Computed values

When a C dangling bond (backed by three Si) with added S near the interface of SiO2 on the polar faces of 4H-SiC (0.9 Å into the 4H-SiC from interface 2, the C face, (000-1), of 4H-SiC against SiO2) is calculated with hybrid DFT (HSE06) (remark: one site in one model; the site was built around H, so may be tight; a lower structure may be missing; its depth differs with its charge; not checked against measurements), the passivation reaction energy (negative if exothermic) exchanging atoms with orthorhombic S8 (Fermi level at mid-gap of 4H-SiC) is 0.43 eV and the passivation reaction energy (negative if exothermic) from H2S, releasing H2 (Fermi level at mid-gap of 4H-SiC) is 0.86 eV.